DFT results

compound	functional	d(Ru–H) at the transition state for the bond being cleaved [Å]	ν_imag of the transition state (magnitude, slab frozen) [1/cm]	transition-state net Bader charge of the adsorbate [e]	zero-point energy correction to the forward activation energy [eV]
RuHCl(CO)3(a) → RuCl(CO)3(a) + H(a) on RuAl(110)-Al/Ru	rev-vdW-DF2	2.15	431	-2.05	-0.06